Simulation summary

With PBEsol ΔSCF on r2SCAN geometries, we obtain for a Pt atom (bonded to 12 Pt at 2.74 to 2.85 Å; 4.6 Å into the electrode from the electrode's outer plane) in a stack of monoclinic HfO2(010) between Pt(111) electrodes (remark: atoms' shifts narrowly missed their lab check; one small model of the interface) a shift in Pt 4f binding energy from its average over the electrode's interior platinum atoms of -0.01 eV, a Pt 4f core-level shift in the initial-state approximation, referenced to the mean line inside the electrode of -0.01 eV and a final-state contribution to the Pt 4f core-level shift relative to the mean line inside the electrode of 0.00 eV.
With r2SCAN+rVV10, we obtain for the etch step *RhCl2 + *Cl → RhCl3(g) (the Rh is an adatom, and takes Cl from the terrace) on Rh(111) with 4.0×10¹⁴ Cl/cm² on its terrace (0.99 nm² cell) (remark: not checked against measurements; its electronic state is in doubt; r2SCAN+rVV10's magnetism here may be an artefact) a ΔE_reaction (product adsorbed, most stable form found) of -0.01 eV.
Calculations on the short-circuited TiN(111)/Pca2_1-Hf0.5Zr0.5O2(001)/TiN(111) heterostructure with each electrode terminated by its Ti plane (8 cation planes thick, ordered alloy, rock-salt TiN strained to fit the film, abrupt single-domain model, polarization counted from cubic fluorite, with Ti in place of all the outermost cations at its top interface, polarized toward the top interface) with LDA on r2SCAN+rVV10 geometries (remark: the same calculation in HSE06 missed its lab check; sensitive to spin; the film became distorted at an interface) yield an electron barrier height for polarization directed away from the interface of 0.73 eV, an electron Schottky barrier height with polarization pointing toward the interface of 0.58 eV, a Φp (P pointing away from the interface) of 3.26 eV and a hole injection barrier at the electrode to which the polarization points of 3.41 eV.
Calculations on a substitutional zinc atom complexed with a substitutional antimony atom in diamond cubic Si (charge 0, spin 1/2, about Cs symmetry, nucleus: Si with 4 Si at 2.36 to 2.37 Å, 3.81 Å from the atom with the most spin, mean of 2 alike) with r2SCAN on HSE06 geometries (remark: probably depends on the cell's size; the isotropic part lacks core polarization) yield a ²⁹Si isotropic hf coupling (Axx + Ayy + Azz)/3 of -12.5 MHz and a ²⁹Si anisotropic HFCC A_aniso (A∥ = A_iso + 2A_aniso) of -3.96 MHz.
Calculations on the reaction of ZnCl2 with SiH4 to form Zn(SiH3)Cl and HCl in the gas phase with ωB97X-D3(BJ) yield a singlet TS entropy relative to isolated reactants (T = 298 K, p = 1 bar) of -106.2 J/(mol K) and a ZPE correction to the singlet barrier height measured from the isolated reactants of -5.9 kJ/mol.
Calculations on GaN (hexagonal, P63mc) with 6.25% Mg occupancy on the Ga site (2.7×10²¹ cm⁻³) (periodic array of neutral dopants, at the undoped r2SCAN lattice, no spin-orbit coupling) with r2SCAN (remark: not checked against measurements) yield a depth of EF below the valence-band edge for rigid undoped-host bands with the same hole count of 0.269 eV and a rigid-band density of states at the Fermi level of the undoped host at the same hole concentration of 1.6e+22 per eV per cm³.
With LAK on r2SCAN geometries, we obtain for a Ga atom (bonded to 4 O at 1.81 to 1.89 Å) (the lower in coupling of 2 such) in InGaZnO4 (amorphous, low density, 4.75 g/cm³) (defect-free, quenched sample 7) (remark: such values missed their lab check; a learned potential made the glass) a C_Q(⁷¹Ga) of -17.0 MHz.
With r2SCAN+rVV10//rev-vdW-DF2, we obtain for tmeda adsorbed on Co/Si-terminated CoSi(100) precovered with 15.4 Si per nm² (1.56 nm² cell, tmeda: tetramethylethylenediamine) (remark: the same calculation in rev-vdW-DF2 missed its lab check on clean surfaces; the surface itself rearranges; an adsorbed state may be short-lived; the layer is metastable; the slab's lower magnetic state isn't used) a ΔE_ads (negative for stable adsorption) of -1.35 eV.
With r2SCAN ΔSCF, we obtain for a substitutional zirconium atom in cubic C (space group Fd-3m) (charge 0, atom: C with 4 C at 1.53 to 1.59 Å and 1 Zr at 2.58 Å, 2.6 Å from the defect) (remark: such values missed their lab check) a C 1s core-level shift relative to the perfect crystal of 0.52 eV, an initial-state term of ΔEB(C 1s) (defective minus perfect crystal) of 0.68 eV and a final-state term of the C 1s CLS (referenced to the defect-free bulk) of -0.16 eV.
With r2SCAN+rVV10, we obtain for the CsCl-type RhAl(110) / one sheet of graphene / CsCl-type RhAl(110) junction (listed from the bottom up, matched at 5:12:5 surface cells, strained by up to 0.6%, each crystal's close-packed rows turned from the last one's by 5° then 5°, taking the sheet's zigzag rows) (remark: an idealized interface) an interlayer spacing (between the graphene and the upper RhAl) of 3.53 Å, a shortest C-Al distance (between the graphene and the upper RhAl) of 3.47 Å and a shortest C-Rh distance (between the graphene and the upper RhAl) of 3.61 Å.
With HSE06-D3(BJ)//r2SCAN+rVV10, we obtain for the reaction SiMe3(NEt2) → SiMe3* + NEt2* (SiMe3(NEt2) = (diethylamino)trimethylsilane) on amorphous Al2O3 with 7.2 OH per nm² (1.11 nm² cell) (remark: not checked against measurements; one patch of a glass that a learned potential made; the slab has a lower form) an energy change from isolated reactants to adsorbed products, surface annealed of -1.03 eV.
With r2SCAN+rVV10, we obtain for a freestanding (111)-oriented Hf0.5Zr0.5O2 thin film 5 cation layers thick, cut from the ferroelectric orthorhombic Pca2_1 phase (polar axis c, Hf and Zr in alternate planes, with 4 × (O replaced by 2 F) on each face per 45 Å² cell) (remark: not checked against measurements; includes the effect of the field from its faces' net charge) a surface excess stress per side of the slab, parallel to the 7.14 Å cell axis (negative if compressive) of -1.07 N/m, an excess stress per surface transverse to the 7.14 Å cell edge (positive values tensile) of -1.46 N/m and an absolute off-diagonal in-plane component of the excess stress tensor per face, with one axis along the 7.14 Å cell edge of 0.09 N/m.
With r2SCAN+rVV10, we obtain for 1,2,4-triazole adsorbed on Si0.5Ge0.5(100)-(2×1), with one H on each dimer atom (coverage 0.82 per nm², intact) (remark: one random arrangement of the alloy) a deformation energy of the surface of 0.01 eV, a distortion energy of the adsorbate, E_dist,ads of 0.00 eV, an interaction energy of the deformed adsorbate and surface of -0.31 eV and a non-local van der Waals contribution to the adsorption energy of -0.17 eV.
With r2SCAN, we obtain for a Zn atom (bonded to 5 O; 2.37 Å from the defect) at interstitial H (charge +1; as a hydroxyl; nearest metals Ga at 2.3 Å, Zn at 2.4 Å, Ga at 2.5 Å, Ga at 2.9 Å and In at 3.3 Å) in amorphous InGaZnO_x (In/Ga/Zn molar ratio 2/1/2) (remark: not checked against measurements; a learned potential made the glass; includes a lasting rearrangement of the glass; without the cell's charged background, about 0.2 eV higher per unit of positive charge; with the core hole its sign may differ) a Zn 1s XPS binding energy shift (initial-state approximation) referenced to the mean of all Zn sites in the defect-free film of 0.34 eV and a change in the atom's initial-state Zn 1s binding energy on introducing the defect of 0.03 eV.
With r2SCAN on r2SCAN+rVV10 geometries, we obtain for the reaction Si-N + HCl → Si-Cl + H-N of one molecule with one Si-N bond in hydrogenated amorphous silicon carbon nitride (SiCN:H) with 39 at.% H (model composition Si36N22C28H54) (mean over 3 typical bonds) (remark: barely checked against measurements; the glass is a bond-switching model; probably about 0.2 eV too low, to judge by coupled cluster on molecules; many such bonds gave no path; at some sites a higher saddle may lie on the way; at some sites the molecule is no longer intact at the start) an activation energy relative to the molecule's lowest-energy state next to the bond of 1.07 eV.
Calculations on initially bare a-HfO2 with 0.8 HBr adsorbed per nm² (1.20 nm² cell) with rev-vdW-DF2//r2SCAN+rVV10 (remark: one patch of a glass that a learned potential made) yield an E_vac(modified) − E_vac(unmodified), each relative to the potential deep in the slab of 0.10 eV.
Calculations on scandium- and molybdenum-doped TiO2 anatase (2 Sc and 1 Mo in place of titanium in 8 formula units) (lowest arrangement found, stress-free, space group Cm, the ideal anatase cell's axes a ≤ b) with r2SCAN+rVV10 (remark: not checked against measurements; the cell is polar, so this may be a frozen ferroelectric's response; includes local shifts around the defects) yield a polarization estimated from nominal ionic charges of 2.4 μC/cm².
Calculations on the transition state of the gas-phase protolysis IrF6 + (CH3)3CNH2 → Ir((CH3)3CNH)F5 + HF (doublet path) with ωB97X-D3(BJ) yield a d(Ir–F) of the breaking bond of 2.28 angstrom, a Mayer bond index of the breaking Ir···F bond of 0.34, a d(H–N) of the breaking bond of 1.35 angstrom, a Mayer bond index of the breaking H···N bond of 0.35, a distance between the Ir and N atoms of the bond being made of 2.03 angstrom and a Mayer bond order (MBO) of the Ir–N bond being formed of 0.92.
With RPBE//r2SCAN+rVV10, we obtain for the etch step (*N)2SiF2 + CH2F2(g) → (*N)SiF3 + *N(CH2F) (CH2F2 breaking the Si-N back bond; once the site has reacted with 1 HF; the site also has a dative bond to *NH2) on NH2/NH-terminated β-Si3N4(0001) (6.0 and 6.0 nm⁻², respectively) (1.50 nm² cell) (remark: not checked against measurements; other bonds change too) a product energy relative to the isolated reactants, at the most favourable site found of 1.04 eV.
With r2SCAN+rVV10, we obtain for PH3 adsorbed at the bare (110) facet of NiAl (coverage 1.08 per nm², intact) (remark: this method missed its lab check) a binding energy to the surface (negative if bound) of -1.10 eV.
Calculations on the reaction Mg-O + H2O → Mg-OH + H-O of one molecule with one Mg-O bond in amorphous MgAl2O4 network (at one 2.08 Å bond picked as typical, with the attacked Mg bonded to 5 O, and the leaving O to 1 Al and 3 Mg at angles of 89°, 109° and 128° to the bond) with r2SCAN on r2SCAN+rVV10 geometries (remark: barely checked against measurements; a learned potential made the glass; other bonds change too; probably about 0.2 eV too low, to judge by coupled cluster on molecules; the search is unsure in glasses with a metal; includes the molecule's move from another atom, where it may react more easily) yield an activation energy relative to the molecule's lowest-energy state next to the bond of 0.82 eV.
With r2SCAN, we obtain for the (111) extrinsic stacking fault in cubic SZn (space group F-43m) an excess volume per unit fault area, ΔV/A of 0.018 angstrom and a potential energy offset for electrons across the fault, cation-face side minus anion-face side of 0.021 eV.
With harmonic transition-state theory on optB88-vdW//rev-vdW-DF2, we obtain for *CH2CH + *O → *CH2C + *OH on W(110) (remark: the same calculation in rev-vdW-DF2 missed its lab check on barriers) a log10(kf/s⁻¹) at 200 °C, per site at unit coverages of -3.7, a log10(kf/s⁻¹) at 300 °C, per site at unit coverages of -0.7, a log10(kf/s⁻¹) at 400 °C, per site at unit coverages of 1.4 and a 300 °C reverse rate constant per site at unit coverages, log10(k/s⁻¹) of 8.6.
Calculations on an extra Ga atom in organosilicate glass (SiCOH) with two methyl groups to three Si (charge +2, Fermi level at mid-gap, mean over cells' lowest sites) with r2SCAN+rVV10 on r2SCAN geometries (remark: not checked against measurements; the glass is a bond-switching model) yield a formation energy in the Ga-rich limit (bulk Ga reference) of 4.63 eV and a solution energy referenced to the isolated Ga atom of 1.60 eV.
Calculations on the conversion of [Hf(OH)4(H2O)2] to [Hf(CHO2)(OH)3(H2O)2] in water with uptake of CH2O2 and release of H2O (ligand, in any protonation state: formate) with ωB97M-V/C-PCM//B3LYP-D4 with no outer waters (remark: not checked against measurements, and ωB97M-V/SMD's mean absolute error on binding constants is 8.1 log units) yield a log K at 25 °C of 6.3.
With rev-vdW-DF2, we obtain for solid W(C5H4tBu)2O (molecular crystal, space group C2/c, 2 formula units per primitive cell, hypothetical packing copied from the Mo analogue) a crystal density of 1.817 g/cm³ and a unit-cell length along the unique axis of 6.299 angstrom.
With PBE0-D3(BJ), we obtain for gaseous SiMe3I a permanent dipole moment of 2.59 D, a HOMO level of -7.27 eV, a calculated frontier orbital energy gap of 6.91 eV, an E_ZPE of 293.5 kJ/mol, a standard-state entropy at 298 K of 381 J/(mol K) and a harmonic wavenumber of the most intense infrared absorption of 860 cm⁻¹.
With LDA + Landauer transport, we obtain for the hcp Ti(0001) / Al-terminated θ-CuAl2(110) junction (listed from the bottom up, matched at 3:1 surface cells, strained by up to 3%, close-packed rows parallel) (remark: the same calculation in r2SCAN missed its lab check on sharp joins of pure metals; an idealized interface; may not be converged; its magnetic state is unsure) an areal resistance of 6.34 fΩ m², a mean electron reflectivity seen from the lower Ti of 82.4 %, a R̄ for electrons incident from the upper CuAl2 of 86.0 % and an areal Landauer conductance of 0.1328 ×10¹⁵ S/m².
Calculations on an O atom (bonded to 3 Ga; 2.65 Å from the defect) at an O vacancy holding one H (charge +1; as H on metal; the missing O was bonded to 4 Ga; nearest metals Ga at 1.8 Å, Ga at 2.1 Å, Ga at 2.2 Å, Ga at 2.3 Å and Ga at 3.4 Å) in amorphous form of Ga2O3 with HSE06 on r2SCAN geometries (remark: such values missed their lab check; a learned potential made the glass) yield an oxygen-17 quadrupolar coupling C_Q of 4.87 MHz.
Calculations on an O atom (bonded to 2 Si at 1.62 to 1.63 Å with an angle of 125°; 5.0 Å into the amorphous SiO2 from the interface at the Si face (0001) of 4H-SiC) in a stack of SiO2 on the polar faces of 4H-SiC (model 3) with r2SCAN ΔSCF on HSE06 geometries (remark: atoms' shifts narrowly missed their lab check; one small model of the interface) yield an O 1s core-level shift with respect to the mean binding energy in the a-SiO2 interior of -0.13 eV.
With r2SCAN, we obtain for hexagonal GaN (space group P63mc) (wurtzite structure, in shear on (11-22) along [11-2-3], other stresses relaxed) a volume strain εV under 1.4% applied shear strain of 0.0 %, a volume strain εV under 3.5% applied shear strain of 0.0 %, a volume strain εV under 7% applied shear strain of -0.1 %, a volume strain εV under 10.5% applied shear strain of -0.2 %, a volume strain εV under 14% applied shear strain of -0.3 % and a volume strain εV under 17.5% applied shear strain of -0.5 %.
Calculations on the protonolysis reaction SiH2Cl2(g) + (CH3)2NNH2(g) → SiHCl2NHN(CH3)2(g) + H2(g) with transition-state theory with Eckart tunneling on r2SCAN-D4//ωB97X-D3(BJ) (remark: the same calculation in ωB97M-V missed its lab check on rates) yield a decadic logarithm of the reaction rate constant in cm³ per molecule per second at 100 °C in the high-pressure limit of -31.9, a decadic logarithm of the reaction rate constant in cm³ per molecule per second at 200 °C in the high-pressure limit of -28.6, a decadic logarithm of the reaction rate constant in cm³ per molecule per second at 300 °C in the high-pressure limit of -26.3 and a decadic logarithm of the reaction rate constant in cm³ per molecule per second at 400 °C in the high-pressure limit of -24.7.